DFT results

| Formula | Symmetry | System | Method | Remark | Result |
|---|---|---|---|---|---|
| InGaAl2P4 | No. 115 | Pb incorporated on the Al sublattice (Pb_Al) (site 3 of 3), 1 of 8 replaced | hybrid DFT (HSE06) | doubtful | substitutional energy 2.8 eV |
| (100) CaGa2SiN4 surface | No. 121 | 9.8 Å thick film | DFT (LDA) | - | CBM depth below vacuum 5.1 eV |
| (110) Co4Pt surface | No. 87 | 8.0 Å thick film | DFT (r2SCAN) | - | work function Φ 4.2 eV |
| AsP3 | - | 2D sheet | DFT (LDA) | doubtful | ionization energy 5.9 eV |
| TiSi4C5 | No. 8 | neutral Si vacancy (V_Si) (site 4 of 4), 30-site supercell, all Δμ = 0 relative to the elemental phases | DFT (r2SCAN) | - | defect formation enthalpy ΔH_f 7.9 eV |
| AuCu3Sn2Bi2 | P3m1 | (11-20) surface, 8.6 Å film | DFT (r2SCAN) | - | E_surf 0.7 J m⁻² |
| Cd5Zn5S8Se2 | No. 8 | neutral Zn vacancy (V_Zn) (site 2 of 5), 40-site supercell, all Δμ = 0 relative to the elemental phases | PET-OMat-S (machine-learned potential) | - | defect formation enthalpy ΔH_f 3.7 eV |
| Sr2RhCuO6 | - | (100)-oriented film, ~10 Å thick, outermost O replaced by S | DFT-PBEsol | - | net magnetization 0.1 μB/atom |
| 2H-SiC | No. 186 | Cu incorporated on the Si sublattice (Cu_Si), 1 of 36 replaced | DFT (r2SCAN) | - | largest local magnetic moment (spin contribution) 0.620 Bohr magnetons |
| Fe16InGa | C2/m | - | DFT-PBEsol | - | average volume per atom 12 Å³/atom |
| Pd5Zn | P-62m | (10-10) surface, 16.3 Å film | r²SCAN+D3(BJ) | - | work function Φ 4.7 eV |
| (110) Rh4PtGa5 surface | No. 123 | 4.1 Å thick film | r²SCAN+SOC | - | work function Φ 4.8 eV |
| YMn2PN | No. 63 | La incorporated on the Y sublattice (La_Y), 1 of 6 replaced | DFT-PBEsol | doubtful | lattice constant a 3.602 Å; unit cell dimension b 10.36 Å; unit-cell parameter c 6.697 Å; mean dopant-site bond length (CN = 4) 2.577 Å; volume change per atom 1.888 % |
| (110) Rh3Cu7 surface | No. 12 | 14.1 Å thick film | BEEF-vdW | - | theoretical energy band gap 0.0 eV |
| Cs2VF4 | I4/mmm | (100) surface, 10.6 Å film | PET-OMat-S (machine-learned potential) | not the ground state | E_surf 0.3 J m⁻² |
| (101) RhPt4Al5 surface | No. 83 | 5.6 Å thick film | DFT-PBEsol | - | work function Φ 4.5 eV |
| Ti6PdIn | No. 200 | Pt incorporated on the Pd sublattice (Pt_Pd), 1 of 4 replaced | hybrid DFT (HSE06) | - | substitutional energy -1.4 eV |
| La4Ir3Ga | No. 25 | Pt incorporated on the Ir sublattice (Pt_Ir) (site 2 of 3), 1 of 12 replaced | DFT (r2SCAN) | - | lattice constant a 4.056 Å; unit cell dimension b 4.433 Å; unit-cell parameter c 11.12 Å; mean dopant-site bond length (CN = 9) 3.072 Å; volume change per atom 0.305 % |
| CdS | No. 160 | neutral S vacancy (V_S) (site 3 of 4), cadmium-rich, 32 atoms/cell | optB86b-vdW | doubtful: it includes the strain energy of another functional's geometry | defect formation enthalpy ΔH_f 1.4 eV |
| Ca2Pd3Sb4 | No. 139 | neutral antisite Sb on the Pd sublattice (Sb_Pd) (site 3 of 3), 36-site supercell, all Δμ = 0 relative to the elemental phases | MACE-MPA-0 (machine-learned potential) | - | defect formation enthalpy ΔH_f 2.2 eV |
| (100) NaLiTe surface | No. 129 | 13.4 Å thick film | rMS-RPBEl | - | ionization energy 4.5 eV |
| CaMgGa2Al | - | (100)-oriented film, ~11 Å thick, outermost Al replaced by In | DFT-PBEsol | - | theoretical energy band gap 0.0 eV |
| (110) Sc2CoGa surface | No. 225 | 4.5 Å thick film | DFT-PBEsol | not the ground state | ⟨d_NN⟩ 2.440 Å; distance between the top and bottom atomic planes of the slab 2.481 Å; closest atom–atom distance 2.360 Å |
| Ca2PtAuN | No. 123 | neutral N vacancy (V_N), 30-site supercell, all Δμ = 0 relative to the elemental phases | r²SCAN+SOC | - | defect formation enthalpy ΔH_f 1.3 eV |